{"compound": "amorphous Ge32Se58S10", "method": "r2SCAN+rVV10", "remark": "a learned potential made the glass", "density [g/cm3]": 3.987, "Young's modulus of elasticity [GPa]": 17.0, "mean number of nearest neighbours": 2.63, "average nearest-neighbor bond length [Å]": 2.357, "formation energy E_f [eV per atom]": -0.208}
{"compound": "Si-B-Zr-O-N glass (cation ratio Si:B:Zr = 68:27:5, N/(N+O) = 0.59)", "method": "DFT-r2SCAN", "remark": "a learned potential made the glass", "total dielectric constant (electronic + ionic)": 7.03}
{"compound": "amorphous In53Ga37Zr10 oxide", "method": "DFT-r2SCAN", "remark": "a learned potential made the glass", "total dielectric constant (electronic + ionic)": 15.3}
{"compound": "amorphous Si40Hf35Zr25 oxynitride with 47% N", "method": "DFT-r2SCAN", "remark": "a learned potential made the glass", "total dielectric constant (electronic + ionic)": 16.5}